hybrid DFT (HSE06) predicts that WZnGa₂ (I4̄m2) (remark: doubtful: it includes the strain energy of another functional's geometry) has an E_form of 0.03 eV atom⁻¹.
DFT (LDA) predicts that CrNi₃S₄ (P4̄3m) has a density of states within about 0.2 eV of the Fermi energy of 1.129 states/eV per atom.
DFT-PBEsol gives Nb6GaPb (Pm-3) a volume per atom of 17.7 Å^3/atom.
DFT-PBEsol gives ZrV₂Ti₃Ge₂Si (Amm2) an E_form of -0.56 eV atom⁻¹.
PBEsol+U+SOC gives LuRu₂BP (Cmcm) a density of states within about 0.2 eV of the Fermi energy of 0.448 states/eV per atom.
hybrid DFT (HSE06) gives LiRuSi2O6 (R3) a density ρ of 5.136 g cm⁻³, a mean nearest-neighbor separation of 1.796 Å, a lattice parameter along the a axis of 4.823 Å, a unit-cell parameter c of 12.53 Å and an average distance from the Ru site to its 6 nearest neighbors of 2.017 Å.
hybrid DFT (HSE06) gives YCd4 (P21/m) (on the lattice of YGa4) (remark: doubtful: a control may not isolate what it is meant to, or may not be quite as described) a density of states within about 0.2 eV of the Fermi energy of 0.517 states/eV per atom.
PBEsol+SOC gives Nd₂Ni₄AlSi₃ (P4̄m2) a magnetization M of 0.65 Bohr magnetons per atom.
LDA (VWN) predicts that PuSn (Fm-3m) (remark: not the ground state) has a magnetization M of 2.64 Bohr magnetons per atom.
DFT (r2SCAN) predicts that Hf₂CoNiSi₂Ge₂ (P1) (P1 order with 38% unlike pairs) has a volume per atom of 14.5 Å^3/atom.
DFT-PBEsol predicts that Rh₄Ni (R3̄m) has a density of states within about 0.2 eV of the Fermi energy of 1.461 states/eV per atom, a spin polarization around the Fermi energy of -11.63 % and a max. atomic spin moment m_s of 0.465 μB.
HSE06+D3(BJ) gives C₁₄H₁₂O₈S₄ (P1̄) (+1% uniaxial strain along [001], other dimensions held) a calculated direct band gap of 1.613 eV and a harmonic average of the effective mass of holes over crystal directions of 2.169 m0.
DFT-PBEsol predicts that TiMnCoPt (Pmmm) has a bulk modulus B_0 of 111 GPa.
mTASK predicts that copper zinc tin sulphide (I4̄) (at 8 GPa) has a calculated direct band gap of 1.407 eV.
DFT-PBEsol gives CoPdN₃ (R3c) a volume per atom of 9.4 Å^3/atom.
DFT-PBEsol predicts that plutonium(III) bromide (P6₃/m) has a magnetization M of 1.25 Bohr magnetons per atom.
GW (G₀W₀@HSE06) predicts that In₃Ga₂As₂Sb₃ (C2) has a calculated band gap of 0.59 eV.
DFT (r2SCAN) gives BaAuZn₂Ga (I4mm) a density ρ of 7.989 g cm⁻³, a mean nearest-neighbor separation of 2.782 Å, a lattice parameter along the a axis of 4.585 Å, a unit-cell parameter c of 10.57 Å and an average distance from the Ba site to its 16 nearest neighbors of 3.505 Å.
hybrid DFT (HSE06) predicts that RhSn₂ (I4/mcm) (+2% biaxial strain in the (110) plane) has a density of states within about 0.2 eV of the Fermi energy of 0.257 states/eV per atom.
GW (G₀W₀@HSE06) gives PbAg₂SnS₄ (I222) (started as I222 (form 1)) a calculated direct band gap of 1.224 eV.
BEEF-vdW predicts that Ba₂CoAgN (P4/mmm) has a density of states within about 0.2 eV of the Fermi energy of 0.508 states/eV per atom, a VRH shear modulus G of 27.64 GPa, a VRH Young's modulus of 70.55 GPa, an elastic constant C11 of 91.30 GPa, an elastic constant C12 of 20.71 GPa and an elastic constant C13 of 20.67 GPa.
evGW@r2SCAN predicts that SrTiO3 (Imma) has a 50th-percentile optical transition energy of 8.732 eV.
DFT (r2SCAN) gives EuSnSeTe (I4̄m2) a magnetization M of 1.74 Bohr magnetons per atom.
HSE06+D3 gives C₁₀H₁₀Cl₂CdN₆O₂ (P1̄) (+2.4% biaxial strain in the (001) plane) a calculated direct band gap of 4.021 eV.